[r2SCAN+SOC] HfTa2Ge2(100) surface [P4/mbm], 3.5 Å film: DOS within ~0.2 eV of E_F = 1.125 states/eV per atom
[HSE06] Ru2P3N [Pm]: calculated band gap = 0.00 eV
[MS1] Ta2CrMo2Fe [C2/m]: DOS within ~0.4 eV of E_F = 0.861 states/eV per atom, spin polarisation near the Fermi level = 11.67 %, maximum atom-resolved spin moment = 2.192 μ_B
[optB88-vdW] AuInSn [P42/mmc], Mg substituting for Sn, 1 in 8: DOS within ~0.4 eV of E_F = 0.365 states/eV per atom
[r²SCAN] Ru5CoAl6 [P4/mmm], neutral Ru vacancy (site 2 of 3), 24-atom cell: avg. 1NN radial relaxation around the defect (+ outward, − inward) = -0.014 Å, max. displacement of host atoms = 0.036 Å
[LDA] Ba2AuP [R-3m], neutral V_P, 28-atom cell (remark: doubtful: the moment doesn't fit the electron count, so bands are partly filled on this k-mesh): net magnetic moment of the simulation cell (spin only) = 0.774 μ_B, maximum atom-resolved spin moment = 0.007 μ_B
[LDA] NaMnCl3 [R-3], (10-11) surface, 10.8 Å film: maximum atom-resolved spin moment = 4.594 μ_B
[OFR2] Ba3Mg4Au4 [Immm] (remark: doubtful: it includes the strain energy of another functional's geometry): ΔH_f = -0.58 eV atom⁻¹
[HSE06] KNaTa2O6 [Amm2], Sn_Ta, 1 in 6: calculated electronic gap between occupied and empty levels = 0.000 eV
[r²SCAN] CuRu5Pt2Zn2 [C2]: DOS within ~0.4 eV of E_F = 1.034 states/eV per atom
[r²SCAN] Cu3Sn [I4/mmm]: DOS within ~0.2 eV of E_F = 0.225 states/eV per atom, Fermi-surface average of v_F = 10.26 10⁵ m/s
[EAM (force field)] Ag4Cu5 [C2/m]: arithmetic mean of the Voigt and Reuss shear moduli = 25.43 GPa, VRH Young's modulus = 71.23 GPa, Poisson's ratio (Hill) = 0.401, longitudinal acoustic velocity (polycrystalline average) = 4.025 km s⁻¹, shear sound speed (polycrystalline) = 1.639 km s⁻¹, Debye temperature Θ_D from the average sound velocity = 226.0 K